Computed values

The nitrogen self-interstitial in B1 N1 (space group #216) (charge 0, spin 1/2, about D2 symmetry, nucleus: B with 4 N at 1.54 to 1.58 Å, 2.5 Å from the atom with the most spin, mean of 4 alike) was studied in r2SCAN on HSE06 geometries (remark: in a test radical the isotropic part was over 25% off the all-electron value), where its a_iso(¹¹B) equals 0.37 MHz and its dipolar hyperfine coupling T of ¹¹B (A∥ = a_iso + 2T) equals 0.91 MHz.